- low-density amorphous structure of InGaZnO4 at 5.53 grams per cubic centimetre, Zn atom (neighbours O at 1.89, 2.16, 2.19 and 2.29 Å; H at 1.63 Å; nearest metal In at 2.92 Å; 1.63 Å from the defect) at interstitial H (charge -1; as H on metal; nearest metals Zn at 1.6 Å, In at 2.0 Å, Zn at 3.2 Å, Zn at 3.3 Å and In at 3.7 Å): HSE06 ΔSCF on r2SCAN geometries (remark: not checked against measurements; a learned potential made the glass; usually not the lowest form at this charge; without the cell's charged background, about 0.2 eV higher per unit of positive charge) core-level Zn 2p binding-energy shift (relative to its element's mean in the defect-free film) -0.09 eV